Within DFT-r2SCAN, an O atom (neighbours Zn at 1.94 Å (which has 4 O), Zn at 2.05 Å (4 O), In at 2.15 Å (6 O), In at 2.21 Å (5 O)) in amorphous phase of In-Ga-Zn-O with 2:1:2 cation stoichiometry (sample 4, generated by quenching, no defect introduced) (remark: not checked against measurements; a learned potential made the glass) is found to have an initial-state O 1s core-level binding energy shift relative to the O average in the defect-free film of 0.06 eV.

Within DFT-r2SCAN, an O atom (bonded to 2 In and 1 Ga; 2.64 Å from the defect) at interstitial H (charge +1; as a hydroxyl; nearest metals Ga at 2.3 Å, Ga at 2.6 Å, In at 2.8 Å, In at 3.1 Å and In at 3.1 Å) in a-InGaZnO$_{4}$ cooled at a rate of 3 × 10¹² K/s (remark: not checked against measurements; a learned potential made the glass; without the cell's charged background, about 0.2 eV higher per unit of positive charge; with the core hole its sign may differ) is found to have an initial-state O 1s core-level binding energy shift relative to the O average in the defect-free film of 0.11 eV and a change in the atom's initial-state O 1s binding energy on introducing the defect of 0.07 eV.

An O atom (bonded to 2 Ga and 2 Zn; 2.75 Å from the defect) at an O vacancy holding one H (charge -1; as H on metal; the missing O was bonded to 2 Ga and 1 Zn; nearest metals Ga at 1.8 Å, Zn at 1.9 Å, Ga at 2.7 Å, Ga at 3.1 Å and Ga at 3.4 Å) in amorphous phase of In-Ga-Zn-O with 1:1:4 cation stoichiometry was studied in DFT-r2SCAN (remark: not checked against measurements; a learned potential made the glass; it may ionize in a larger cell; metals trap two of the electrons, and in HSE06 such forms are almost never as stable as charge +1; without the cell's charged background, about 0.2 eV higher per unit of positive charge; with the core hole its sign may differ), where its initial-state O 1s core-level binding energy shift relative to the O average in the defect-free film equals 0.41 eV and its change in the atom's initial-state O 1s binding energy on introducing the defect equals -0.04 eV.

An O atom (bonded to 3 In and 1 Zn; 2.76 Å from the defect) at an O vacancy (charge 0; the missing O was bonded to 2 In and 2 Zn; nearest metals In at 1.7 Å, Zn at 2.3 Å, In at 2.5 Å, Zn at 2.6 Å and Zn at 3.1 Å) in amorphous oxide of In and Zn in the atomic ratio 1:3 was studied in DFT-r2SCAN (remark: not checked against measurements; a learned potential made the glass; it may ionize in a larger cell; includes a lasting rearrangement of the glass; with the core hole its sign may differ), where its initial-state O 1s core-level binding energy shift relative to the O average in the defect-free film equals 0.14 eV and its change in the atom's initial-state O 1s binding energy on introducing the defect equals 0.12 eV.

An O atom (bonded to 1 In and 2 Ga; 3.08 Å from the defect) at an O vacancy (charge +2; the missing O was bonded to 3 In and 1 Ga; nearest metals In at 2.2 Å, Ga at 2.3 Å, In at 2.5 Å, In at 2.6 Å and Ga at 3.8 Å) in amorphous oxide of In and Ga in the atomic ratio 1:1 was studied in DFT-r2SCAN (remark: not checked against measurements; a learned potential made the glass; without the cell's charged background, about 0.2 eV higher per unit of positive charge; with the core hole its sign may differ), where its initial-state O 1s core-level binding energy shift relative to the O average in the defect-free film equals -0.14 eV and its change in the atom's initial-state O 1s binding energy on introducing the defect equals 0.14 eV.

An O atom (bonded to 1 Ga and 3 Zn; 3.62 Å from the defect) at an O vacancy holding one H (charge -1; as H on metal; the missing O was bonded to 1 In, 1 Ga and 2 Zn; nearest metals Ga at 1.5 Å, Zn at 1.9 Å, Zn at 2.6 Å, In at 2.7 Å and Ga at 3.6 Å) in amorphous In-Ga-Zn oxide (In:Ga:Zn = 1:3:2) was studied in DFT-r2SCAN (remark: not checked against measurements; a learned potential made the glass; it may ionize in a larger cell; metals trap two of the electrons, and in HSE06 such forms are almost never as stable as charge +1; without the cell's charged background, about 0.2 eV higher per unit of positive charge; with the core hole its sign may differ), where its initial-state O 1s core-level binding energy shift relative to the O average in the defect-free film equals -0.05 eV and its change in the atom's initial-state O 1s binding energy on introducing the defect equals -0.46 eV.

An O atom (bonded to 4 In; to 3 In without the defect; 2.52 Å from the defect) at interstitial H (charge -1; as H on metal; nearest metals In at 1.9 Å, In at 2.0 Å, Ga at 3.0 Å, In at 3.1 Å and In at 3.4 Å) in amorphous In-Ga oxide (In:Ga = 3:1) was studied in DFT-r2SCAN (remark: not checked against measurements; a learned potential made the glass; usually not the lowest form at this charge; includes a lasting rearrangement of the glass; without the cell's charged background, about 0.2 eV higher per unit of positive charge; with the core hole its sign may differ), where its initial-state O 1s core-level binding energy shift relative to the O average in the defect-free film equals -0.02 eV and its change in the atom's initial-state O 1s binding energy on introducing the defect equals 0.38 eV.

Within DFT-r2SCAN, an O atom (neighbours Ga at 1.84 Å (which has 4 O), Ga at 1.88 Å (5 O), Ga at 1.95 Å (3 O); 3.14 Å from the defect) at an O vacancy holding one H (charge -1; as H on metal; the missing O was bonded to 3 Ga; nearest metals Ga at 1.6 Å, Ga at 1.6 Å, Ga at 2.1 Å, Ga at 3.3 Å and Ga at 3.4 Å) in Ga$_{2}$O$_{3}$ with an amorphous structure (remark: not checked against measurements; a learned potential made the glass; metals trap two of the electrons, and in HSE06 such forms are almost never as stable as charge +1; without the cell's charged background, about 0.2 eV higher per unit of positive charge; with the core hole its sign may differ) is found to have an initial-state O 1s core-level binding energy shift relative to the O average in the defect-free film of 0.47 eV and a change in the atom's initial-state O 1s binding energy on introducing the defect of -0.40 eV.

An O atom (bonded to 1 In and 3 Zn; 3.77 Å from the defect) at interstitial H (charge -1; as a hydroxyl; nearest metals Zn at 2.5 Å, Zn at 2.6 Å, In at 2.7 Å, In at 2.9 Å and Zn at 2.9 Å) in amorphous phase of In-Ga-Zn-O with 2:1:3 cation stoichiometry was studied in DFT-r2SCAN (remark: not checked against measurements; a learned potential made the glass; it may ionize in a larger cell; metals trap two of the electrons, and in HSE06 such forms are almost never as stable as charge +1; without the cell's charged background, about 0.2 eV higher per unit of positive charge; with the core hole its sign may differ), where its initial-state O 1s core-level binding energy shift relative to the O average in the defect-free film equals -0.33 eV and its change in the atom's initial-state O 1s binding energy on introducing the defect equals -0.20 eV.

Within DFT-r2SCAN, an O atom (bonded to 3 In; 3.66 Å from the defect) at an O vacancy (charge 0; the missing O was bonded to 3 In; nearest metals In at 1.3 Å, In at 1.9 Å, In at 2.5 Å, In at 3.6 Å and In at 3.6 Å) in amorphous phase of In-Ga-Zn-O with 10:1:1 cation stoichiometry (remark: not checked against measurements; a learned potential made the glass; includes a lasting rearrangement of the glass; with the core hole its sign may differ) is found to have an initial-state O 1s core-level binding energy shift relative to the O average in the defect-free film of -0.13 eV and a change in the atom's initial-state O 1s binding energy on introducing the defect of -0.16 eV.

An O atom (bonded to 2 In and 1 Ga; 3.23 Å from the defect) at interstitial H (charge -1; as a hydroxyl; nearest metals Zn at 2.4 Å, In at 2.5 Å, In at 2.5 Å, In at 2.6 Å and In at 2.9 Å) in amorphous In-Ga-Zn oxide (In:Ga:Zn = 2:3:1) was studied in DFT-r2SCAN (remark: not checked against measurements; a learned potential made the glass; metals trap two of the electrons, and in HSE06 such forms are almost never as stable as charge +1; includes a lasting rearrangement of the glass; without the cell's charged background, about 0.2 eV higher per unit of positive charge; with the core hole its sign may differ), where its initial-state O 1s core-level binding energy shift relative to the O average in the defect-free film equals -0.17 eV and its change in the atom's initial-state O 1s binding energy on introducing the defect equals 0.10 eV.

Within DFT-r2SCAN, an O atom (bonded to 2 In, 1 Ga and 1 Zn; 2.85 Å from the defect) at an O vacancy holding two H (charge +2; as one H on metal and a hydroxyl; the missing O was bonded to 3 In; nearest metals In at 2.0 Å, In at 2.3 Å, In at 2.6 Å, In at 2.9 Å and In at 3.3 Å) in amorphous phase of In-Ga-Zn-O with 5:1:6 cation stoichiometry (remark: not checked against measurements; a learned potential made the glass; without the cell's charged background, about 0.2 eV higher per unit of positive charge; with the core hole its sign may differ) is found to have an initial-state O 1s core-level binding energy shift relative to the O average in the defect-free film of 0.77 eV and a change in the atom's initial-state O 1s binding energy on introducing the defect of 0.13 eV.

Within DFT-r2SCAN, an O atom (neighbours Ga at 1.85 Å (which has 4 O), Ga at 1.88 Å (4 O), Zn at 1.94 Å (4 O)) in amorphous Ga-Zn oxide (Ga:Zn = 1:1) (defect-free, quenched sample 1) (remark: not checked against measurements; a learned potential made the glass) is found to have an initial-state O 1s core-level binding energy shift relative to the O average in the defect-free film of 0.11 eV.

An O atom (bonded to 2 In and 2 Zn; 2.90 Å from the defect) at an O vacancy (charge 0; the missing O was bonded to 1 In, 1 Ga and 2 Zn; nearest metals Zn at 1.6 Å, Zn at 1.7 Å, In at 2.1 Å, Ga at 2.9 Å and Ga at 3.7 Å) in amorphous phase of In-Ga-Zn-O with 1:1:2 cation stoichiometry was studied in DFT-r2SCAN (remark: not checked against measurements; a learned potential made the glass; includes a lasting rearrangement of the glass; with the core hole its sign may differ), where its initial-state O 1s core-level binding energy shift relative to the O average in the defect-free film equals -0.07 eV and its change in the atom's initial-state O 1s binding energy on introducing the defect equals 0.12 eV.

An O atom (bonded to 3 Ga; 2.54 Å from the defect) at interstitial H (charge +1; as a hydroxyl; nearest metals Ga at 2.3 Å, Ga at 2.4 Å, Ga at 2.5 Å, Ga at 2.5 Å and Ga at 3.1 Å) in amorphous Ga-Zn oxide (Ga:Zn = 5:1) was studied in DFT-r2SCAN (remark: not checked against measurements; a learned potential made the glass; without the cell's charged background, about 0.2 eV higher per unit of positive charge; with the core hole its sign may differ), where its initial-state O 1s core-level binding energy shift relative to the O average in the defect-free film equals -0.29 eV and its change in the atom's initial-state O 1s binding energy on introducing the defect equals -0.56 eV.

An O atom (bonded to 1 In and 3 Zn; 3.22 Å from the defect) at interstitial H (charge -1; as a hydroxyl; nearest metals Zn at 2.5 Å, Zn at 2.5 Å, In at 2.5 Å, Zn at 2.6 Å and Zn at 2.8 Å) in amorphous In-Zn oxide (In:Zn = 1:2) was studied in DFT-r2SCAN (remark: not checked against measurements; a learned potential made the glass; metals trap two of the electrons, and in HSE06 such forms are almost never as stable as charge +1; without the cell's charged background, about 0.2 eV higher per unit of positive charge; with the core hole its sign may differ), where its initial-state O 1s core-level binding energy shift relative to the O average in the defect-free film equals 0.49 eV and its change in the atom's initial-state O 1s binding energy on introducing the defect equals -0.18 eV.

Within DFT-r2SCAN, an O atom (bonded to 2 In and 1 Ga; 3.07 Å from the defect) at an O vacancy holding one H (charge +1; as H on metal; the missing O was bonded to 1 In, 1 Ga and 2 Zn; nearest metals Ga at 1.7 Å, In at 2.2 Å, Zn at 2.9 Å, Zn at 3.0 Å and Zn at 3.0 Å) in amorphous In-Ga-Zn oxide (In:Ga:Zn = 3:1:2) (remark: not checked against measurements; a learned potential made the glass; includes a lasting rearrangement of the glass; without the cell's charged background, about 0.2 eV higher per unit of positive charge; with the core hole its sign may differ) is found to have an initial-state O 1s core-level binding energy shift relative to the O average in the defect-free film of -0.11 eV and a change in the atom's initial-state O 1s binding energy on introducing the defect of 0.18 eV.

Within DFT-r2SCAN, an O atom (bonded to 4 In; 3.29 Å from the defect) at an O vacancy holding two H (charge +2; as one H on metal and a hydroxyl; the missing O was bonded to 4 In; nearest metals In at 2.1 Å, In at 2.2 Å, In at 2.3 Å, In at 2.6 Å and In at 3.6 Å) in amorphous oxide of In and Ga in the atomic ratio 2:1 (remark: not checked against measurements; a learned potential made the glass; without the cell's charged background, about 0.2 eV higher per unit of positive charge; with the core hole its sign may differ) is found to have an initial-state O 1s core-level binding energy shift relative to the O average in the defect-free film of 0.07 eV and a change in the atom's initial-state O 1s binding energy on introducing the defect of 0.29 eV.

An O atom (bonded to 1 In, 1 Ga and 1 Zn; 2.66 Å from the defect) at interstitial H (charge -1; as a hydroxyl; nearest metals Zn at 2.4 Å, Ga at 2.9 Å, In at 2.9 Å, In at 2.9 Å and In at 3.0 Å) in amorphous phase of In-Ga-Zn-O with 2:1:1 cation stoichiometry was studied in DFT-r2SCAN (remark: not checked against measurements; a learned potential made the glass; it may ionize in a larger cell; metals trap two of the electrons, and in HSE06 such forms are almost never as stable as charge +1; without the cell's charged background, about 0.2 eV higher per unit of positive charge; with the core hole its sign may differ), where its initial-state O 1s core-level binding energy shift relative to the O average in the defect-free film equals -0.46 eV and its change in the atom's initial-state O 1s binding energy on introducing the defect equals -0.51 eV.

An O atom (bonded to 1 In and 2 Ga; 1.92 Å from the defect) at interstitial H (charge -1; as a hydroxyl; nearest metals Ga at 2.5 Å, In at 2.6 Å, Ga at 2.6 Å, In at 2.8 Å and Ga at 2.9 Å) in amorphous oxide of In and Ga in the atomic ratio 1:2 was studied in DFT-r2SCAN (remark: not checked against measurements; a learned potential made the glass; metals trap two of the electrons, and in HSE06 such forms are almost never as stable as charge +1; includes a lasting rearrangement of the glass; without the cell's charged background, about 0.2 eV higher per unit of positive charge; with the core hole its sign may differ), where its initial-state O 1s core-level binding energy shift relative to the O average in the defect-free film equals -0.19 eV and its change in the atom's initial-state O 1s binding energy on introducing the defect equals 0.20 eV.

Within DFT-r2SCAN, an O atom (bonded to 2 In and 1 Ga; 3.47 Å from the defect) at an O vacancy (charge +2; the missing O was bonded to 3 In and 1 Ga; nearest metals Ga at 2.1 Å, In at 2.3 Å, In at 2.4 Å, In at 2.8 Å and Zn at 2.9 Å) in amorphous phase of In-Ga-Zn-O with 3:2:1 cation stoichiometry (remark: not checked against measurements; a learned potential made the glass; includes a lasting rearrangement of the glass; without the cell's charged background, about 0.2 eV higher per unit of positive charge; with the core hole its sign may differ) is found to have an initial-state O 1s core-level binding energy shift relative to the O average in the defect-free film of -0.20 eV and a change in the atom's initial-state O 1s binding energy on introducing the defect of 0.14 eV.

An O atom (bonded to 3 Ga; to 2 Ga and 1 Zn without the defect; 2.80 Å from the defect) at interstitial H (charge -1; as H on metal; nearest metals Zn at 1.5 Å, Ga at 2.1 Å, In at 3.3 Å, Zn at 3.4 Å and Ga at 3.5 Å) in amorphous phase of In-Ga-Zn-O with 1:2:1 cation stoichiometry was studied in DFT-r2SCAN (remark: not checked against measurements; a learned potential made the glass; usually not the lowest form at this charge; includes a lasting rearrangement of the glass; without the cell's charged background, about 0.2 eV higher per unit of positive charge; with the core hole its sign may differ), where its initial-state O 1s core-level binding energy shift relative to the O average in the defect-free film equals -0.13 eV and its change in the atom's initial-state O 1s binding energy on introducing the defect equals 0.02 eV.